Ba2CdWO6 in Fm-3m, on the lattice of Ba2MnWO6 | MACE-MPA-0 (machine-learned potential) | B0 138 GPa
Sr2ZrO2Se2 in I4/mmm | DFT-r2SCAN | modulus of rigidity (Hill average) 51.24 GPa | VRH-averaged elastic modulus E 125.7 GPa | stiffness matrix element C11 196.0 GPa | stiffness matrix element C12 79.50 GPa | stiffness matrix element C13 25.39 GPa